First-principles data

Calculations on La6AgIn [P-6m2] with MACE-MPA-0 (machine-learned potential) yield a formation energy of -0.16 eV per atom.
With PET-OMat-S (machine-learned potential), we obtain for NiAg₂In [P3m1, no. 156] a formation energy of 0.14 eV per atom.
Calculations on CdZnSiO₄ [Imma, no. 74] with PBE+D3(BJ) (remark: doubtful: it includes the strain energy of another functional's geometry) yield a formation energy of -1.71 eV per atom.
Calculations on Sc₃InGaN₅ [Cm, no. 8] with revPBE (remark: doubtful: it includes the strain energy of another functional's geometry) yield a formation energy of -0.88 eV per atom.